{"formula": "α-alumina", "sg": "R-3c, No. 167", "case": "P substituting for Al (P_{Al}), charge +1, spin 1/2, about C3 symmetry, nucleus: Al with 6 O at 1.83 to 1.97 Å, 3.67 Å from the atom with the most spin, mean of 3 alike", "xc": "PBEsol on HSE06 geometries", "remark": "this charge is never the stable one; the isotropic part lacks core polarization", "²⁷Al Fermi contact coupling A_iso [MHz]": 7.19, "²⁷Al anisotropic hyperfine constant b (A∥ = a + 2b) [MHz]": 0.93}
{"formula": "wurtzite AlN", "sg": "P63mc", "case": "vacancy of N, charge -2, spin 1/2, about Cs symmetry, nucleus: Al with 4 N at 1.87 to 1.91 Å, 3.35 Å from the atom with the most spin, mean of 2 alike", "xc": "r²SCAN on HSE06 geometries", "remark": "the isotropic part lacks core polarization", "²⁷Al Fermi contact coupling A_iso [MHz]": 10.2, "²⁷Al anisotropic hyperfine constant b (A∥ = a + 2b) [MHz]": 0.74}